DFT results

Q: What does HSE06 give for a (1 1 1) slab of Ag2BPd6 (Fm-3m) (9.3 Å thick film)?
A: The density of states within about 0.2 eV of the Fermi energy is 0.202 states/eV per atom.

Task: estimate the HISS result for the (11-20) surface of ZrAuIn (P63mc) (6.9 Å film) (remark: doubtful: it includes the strain energy of another functional's geometry).
Answer: surface energy per unit area 1.76 J m⁻²

Task: estimate the LDA result for Ir4MgSc5 (P4/mmm) (remark: doubtful: it includes the strain energy of another functional's geometry).
Answer: ΔEf -0.87 eV atom⁻¹

Task: estimate the SOGGA result for a substitutional Te dopant (Te_Si) in elemental silicon (site fraction 1/54) (remark: doubtful: the moment doesn't fit the electron count, so bands are partly filled on this k-mesh).
Answer: total spin moment ms of the cell 0.996 μ_B and maximum site-projected spin moment 0.026 μ_B